DFT results

Formula; System; Functional; Remark; Minimum bond distance r_min(Co–C) [Å]; Maximum Co–C bond length [Å]; Co(adsorbate)-Si(surface) bond distance [Å]; Vertical offset Δz from the highest non-H atom of the pre-adsorption surface [Å]
dried amorphous SiO2, with strained, exposed Si and 1.4 free OH per nm²; Co atom (bonded to 7 C, and to Si of the surface) of intact adsorbed CoCp(CO)2, coverage 0.69 per nm²; r2SCAN+rVV10; "one small patch, and a learned potential made the glass; the surface is metastable, as it has a lower form; at best metastable, as a reacted form is lower"; 1.73; 2.11; 2.62; 1.0